First-principles data

[DFT-r2SCAN] monoclinic ZrO2 (P21/c, No. 14), cobalt on the zirconium site (Co_Zr), net magnetization 5 μB (q = +2), 4 μB (q = +1) (remark: the same atoms are lower as another defect; the spin is unsure; one charge would lose its carrier to a band; such values missed their lab check): energy of the effective phonon mode at charge +2, 1D configuration coordinate for the +2/+1 transition = 30 meV, Franck–Condon relaxation energy in charge state +1 after a vertical transition from charge state +2 = 0.82 eV, SHR in charge state +1, from the geometry of charge state +2 = 18, energy of the effective phonon mode at charge +1, 1D configuration coordinate for the +2/+1 transition = 37 meV, PL FWHM (0 K, electron capture, initial charge +2) = 0.45 eV
[DFT-r2SCAN] the fcc Cu(111) / D022 Al3Nb(112) junction, listed from the bottom up, matched at 15:3 surface cells, strained by up to 2.1%, each crystal's close-packed rows turned from the last one's by 11° (remark: an idealized interface): interlayer spacing between the lower Cu and the upper Al3Nb = 2.20 Å, smallest Cu–Al spacing between the lower Cu and the upper Al3Nb = 2.37 Å, smallest Cu–Nb spacing between the lower Cu and the upper Al3Nb = 2.50 Å
[HSE06 (partly with r2SCAN force constants) + T-matrix and Boltzmann transport] wurtzite InN, phosphorus on the indium site (P_In), charge state +2, free-carrier scattering neglected, defect concentration 1 × 10²⁰ cm⁻³, directionally averaged (remark: the same calculation in r2SCAN missed its lab check on dopants that give free carriers; the defect's scattering is probably a little low): lattice contribution to the thermal conductivity at 200 K = 88.3 W m⁻¹ K⁻¹, lattice contribution to the thermal conductivity at 400 K = 46.6 W m⁻¹ K⁻¹, lattice contribution to the thermal conductivity at 600 K = 32.7 W m⁻¹ K⁻¹
[PBEsol ΔSCF on r2SCAN+rVV10 geometries] hydroxylated α-Al2O3(0001) (15.3 bridging OH/nm²), N atom (in NH2; bonded to 2 H, and to O of the surface; accepting an H bond from O) of reacted NH (turned into NH2 (with H from the slab, on O)), adsorbate coverage of 0.73 per nm² (remark: other products may be lower): N 1s core ionization energy (relative to the vacuum level of the surface with no adsorbate, calibrated using one experimental peak) = 404.49 eV